Q: What does PW91 give for AlInN₂ (R3̄m, rhombohedral) (+3.38% shear strain between [1-100] and [0001])?
A: The strain energy is 4.267 meV/atom and the shearing stress is 3.774 GPa.